DFT results

According to TASK, an Au dopant on a Se site (site 2 of 2) in epsilon-gallium(II) selenide (1 out of 16) has a computed gap between filled and empty levels of 0.000 eV.

According to r²SCAN+rVV10, a Sn dopant on a Sb site (site 4 of 4) in In₇As₃Sb₄ [R3m] (with 25% tin) has a computed gap between filled and empty levels of 0.000 eV.

At the HSEsol level, neutral H in an interstitial position in Mo₃VS₆Se₂ [P6̄m2] (36-site supercell) shows a computed gap between filled and empty levels of 0.000 eV.

At the DD-RSH-CAM level, a neutral Zn vacancy (site 3 of 8) in ordered ZnS₀.₁₂₅Se₀.₈₇₅ [P3m1] (48-site supercell) shows a computed gap between filled and empty levels of 0.000 eV.

At the HSE06 hybrid DFT level, a neutral Ge-on-Sn antisite (site 3 of 6) in Sn6Ge7Si3 [Pm] (32-atom cell) shows a computed gap between filled and empty levels of 0.000 eV.

According to r2SCAN meta-GGA, a neutral Pt vacancy (next to 5 Se and 1 Te) in a sheet of Pt2Se3Te (24-atom cell) has a computed gap between filled and empty levels of 0.000 eV.

According to HSE03, a Ge dopant on a P site in CsNaPH [P3m1] (with 25% germanium) (remark: doubtful: the cells may differ in a second way, such as a distortion that only some of them made, so their differences needn't come from the stated change) has a computed gap between filled and empty levels of 0.317 eV.

According to PBEsol+D3, a Sn dopant on a Ga site (site 5 of 7) in ordered Ga₀.₈₇₅Al₀.₁₂₅Sb [Cm] (1 out of 21) has a computed gap between filled and empty levels of 0.000 eV.

According to CAM-B3LYP, a Sb dopant on a W site in monoclinic nickel(II) tungstate (1 out of 4) (remark: not the ground state) has a computed gap between filled and empty levels of 4.445 eV, a net spin moment of the cell of 7 μB and a largest spin moment on one atom of 1.754 μB.

At the DFT (PBEsol) level, a neutral Te vacancy (site 3 of 3) in Cd₂Zn₄S₃Te₃ [P3m1] (48-site supercell) shows a computed gap between filled and empty levels of 0.019 eV.

According to DD-r²SCANH, a Mg dopant on a W site in Ba₂WO₅ [Pnma] (1 out of 4) has a computed gap between filled and empty levels of 1.450 eV, a net spin moment of the cell of 4 μB and a largest spin moment on one atom of 0.976 μB.

At the DFT (PBEsol) level, a neutral Bi-on-Sb antisite defect in IrBiSb [P1̄] (36-site supercell) shows a computed gap between filled and empty levels of 0.000 eV.

At the HSE06 hybrid DFT level, neutral Cu in an interstitial position in Lu₂GeSiO₇ [Cm] (33-site supercell) shows a computed gap between filled and empty levels of 1.165 eV, a net spin moment of the cell of 1 μB and a largest spin moment on one atom of 0.112 μB.

According to HSE06 hybrid DFT, a neutral In-on-As antisite defect in In₃PAsSb [P4̄m2] (24-site supercell) (remark: doubtful: the moment doesn't fit the electron count, so bands are partly filled on this k-mesh) has a computed gap between filled and empty levels of 0.000 eV, a net spin moment of the cell of 1 μB and a largest spin moment on one atom of 0.183 μB.

At the DFT (PBEsol) level, a neutral As vacancy (4-fold site) in KMg₂Cd₂As₃ [R3̄m] (32-site supercell) (remark: doubtful: the moment doesn't fit the electron count, so bands are partly filled on this k-mesh) shows a computed gap between filled and empty levels of 0.000 eV.

According to r2SCAN meta-GGA, a neutral Si vacancy in Ge7Si [Pm] (32-atom cell) (remark: doubtful: the moment doesn't fit the electron count, so bands are partly filled on this k-mesh) has a computed gap between filled and empty levels of 0.000 eV.

At the WC level, Ru₁₅SSi₁₆ [R3] shows a computed gap between filled and empty levels of 0.000 eV.

At the HSE06 hybrid DFT level, ordered In₀.₄Ga₀.₆As₀.₂Sb₀.₈ [Cm] shows a computed gap between filled and empty levels of 0.165 eV.

According to DD-r²SCANH, a neutral Ni vacancy in NiHgF₆ [R3̄] (32-site supercell) has a computed gap between filled and empty levels of 0.000 eV, a net spin moment of the cell of 2 μB and a largest spin moment on one atom of 0.223 μB.

According to SCAN, a neutral P-on-Al antisite defect (site 4 of 5) in InAl₅P₃Sb₃ [P3m1] (48-site supercell) has a computed gap between filled and empty levels of 0.000 eV.

According to TASK, a Bi dopant on a Sn site in ZrSnS₂Se₂ [P1̄] (1 out of 4) has a computed gap between filled and empty levels of 0.000 eV.

At the r2SCAN meta-GGA level, Sb substituting for Te (site 1 of 2) in a sheet of Te2As2S (1 in 12) (remark: doubtful) shows a computed gap between filled and empty levels of 0.000 eV.

At the vdW-DF2 level, a Bi dopant on a Ta site (site 3 of 3) in Ta₃Nb₄N₇ [P3m1] (with 16.7% bismuth) shows a computed gap between filled and empty levels of 0.000 eV.

According to HSE06 hybrid DFT, Ru substituting for Zn (site 2 of 4) in 8H-ZnS [P63mc] (1 in 24) has a computed gap between filled and empty levels of 0.769 eV, a net spin moment of the cell of 2 μB and a largest spin moment on one atom of 1.378 μB.

According to HSE06 hybrid DFT, a Bi dopant on a Se site (site 2 of 2) in RbSe [P31m] (1 out of 18) has a computed gap between filled and empty levels of 0.881 eV, a net spin moment of the cell of 1 μB and a largest spin moment on one atom of 0.348 μB.

At the rev-vdW-DF2 level, neutral interstitial Si in ordered Ge₀.₁₂₅Si₀.₈₇₅ [Pmn2₁] (32-site supercell) shows a computed gap between filled and empty levels of 0.000 eV.

At the vdW-DF2 level, an Ir dopant on a Mg site in magnesium orthosilicate [Fd3̄m] (1 out of 8) shows a computed gap between filled and empty levels of 0.000 eV.

At the HSE06 hybrid DFT level, a vanadium dopant on a Ti site in magnesium orthotitanate [Pbam] (1 out of 4) shows a computed gap between filled and empty levels of 3.063 eV, a net spin moment of the cell of 1 μB and a largest spin moment on one atom of 0.854 μB.

At the r2SCAN meta-GGA level, a N dopant on an O site (site 1 of 3) in caesium carbonate [P2₁/c] (1 out of 12) shows a computed gap between filled and empty levels of 2.578 eV.

According to rev-vdW-DF2, a neutral I-on-Te antisite defect (site 3 of 7) in As₅Te₇I [P1] (26-site supercell) (remark: doubtful: the moment doesn't fit the electron count, so bands are partly filled on this k-mesh) has a computed gap between filled and empty levels of 0.000 eV.

According to DSH, a Ga dopant on a Cd site in K₂CdAsH [P2₁/m] (1 out of 8) has a computed gap between filled and empty levels of 0.000 eV.

According to AM05, a neutral Ge vacancy (site 2 of 2) in La₈PtGe₅ [I4̄] (28-site supercell) has a computed gap between filled and empty levels of 0.000 eV.